CdIn2O6Si [R3], uniaxially strained by +4.5% along [0001]; GGA-PBEsol; effective mass of electrons 0.18 m_e
BiGeSbTe4 [Cm]; r2SCAN+rVV10; a 28.90 Å; lattice constant b 4.264 Å; length of lattice vector c 7.397 Å; crystal density 6.684 g/cm³; ⟨d_NN⟩ 2.978 Å; β angle of the conventional unit cell 94.86 °
Li2NaRh3Se6 [R-3]; GGA-PBEsol; volume 18.6 Å³ per atom
Cl6In2KTi [R3], under uniaxial strain of -3% in the [1-100] direction, other dimensions fixed; GGA-PBEsol; net magnetization 0.10 Bohr magnetons per atom
CrMo3C2N2 [P-6m2]; MACE-MPA-0 (machine-learned potential) (remark: without LO-TO splitting); highest Γ-point phonon frequency 655 cm⁻¹
Sb4Sc2Zn [P-4m2]; PET-MAD-S 1.6 (machine-learned potential); ΔH_f -0.57 eV/atom
Pt5S3Se6Te [P3m1], +2.25% isotropic strain within the (0001) plane; LDA; density of states N(E) averaged over approximately E_F ± 0.4 eV 0.295 states/eV per atom
As6BiK3Se12 [P-3]; LDA; calculated VBM–CBM gap 1.40 eV
GaS8Sn4 [F-43m]; PET-OMat-S (machine-learned potential); polycrystalline longitudinal sound velocity 3.760 km/s; v_t (polycrystal) 1.802 km/s; Debye characteristic temperature from elastic data 207.3 K
Pd8SeTe [C2], +2% isotropic strain within the (001) plane; PBEsol+DMFT; largest long-lived d-shell local moment in the paramagnetic state 0.041 Bohr magnetons; largest instantaneous d-shell magnetic moment 0.705 Bohr magnetons; quasiparticle mass enhancement 1.082
S6TaTiW [Cm]; rev-vdW-DF2; volume 18.6 Å³ per atom
Sr4Al2Ge2AsP [Pm]; HSE; calculated direct band gap 1.089 eV; median optical transition energy E_med 2.975 eV
Cd3S3TeZn [P3m1], under 1 GPa; HSE; relative volume change -1.791 %
Mg2O6SbY [R3]; SevenNet-0 (machine-learned potential) (remark: without LO-TO splitting); highest Γ-point phonon frequency 665 cm⁻¹
Cu3Mo [Fm-3m]; TM; volume 12.4 Å³ per atom
Pt2CuAl4 [R-3m]; r²SCAN; ΔH_f -0.85 eV/atom